Simulation summary

| formula | space group | functional | result |
|---|---|---|---|
| lithium thallium gallium chloride (LiTlGa₂Cl₈) | No. 148 | r2SCAN+rVV10 shifted to the HSE06 gap | RI at 589 nm (polarization ⊥ c) 1.84; index of refraction along c at a wavelength of 589 nm 1.83 |
| SrCa3Ni2 | C2/m | r2SCAN+rVV10 | mean Bader effective charge QB of Sr 1.02 e; mean Bader effective charge QB of Ca 0.83 e; mean Bader effective charge QB of Ni -1.76 e |
| calcium phosphide (Ca₅P₈) | No. 12 | r²SCAN | average electron effective mass 0.55 m0 |
| RbTlCuBr4 | P-1 | r2SCAN+rVV10 | magnitude of ms(Cu) with SOC 0.45 μB |
| ZrCu4Zn8 | I4/mmm | r²SCAN | imaginary dielectric function ε2 (interband only) at 0.5 eV 151; imaginary dielectric function ε2 (interband only) at 0.75 eV 73; imaginary dielectric function ε2 (interband only) at 1 eV 41; imaginary dielectric function ε2 (interband only) at 1.25 eV 34; imaginary dielectric function ε2 (interband only) at 1.5 eV 25; imaginary dielectric function ε2 (interband only) at 2 eV 14 |
| KDA (monopotassium arsenate) | No. 122 | r²SCAN | in-plane electron effective mass m*ab 0.52 m0; electron effective mass me* along the c direction 0.59 m0 |
| Ta-Mo compound Ta₃Mo₅ | No. 166 | r²SCAN | G 100 GPa; tensile modulus 265 GPa; lateral contraction ratio ν 0.32; ρ_calc 13 g/cm³; K 250 GPa; universal anisotropy 0.36 |
| Nb-V-Al compound Nb₆VAl | No. 65 | r²SCAN | wavelength of the reflectance dip 410 nm; reflectance at the dip 52 % |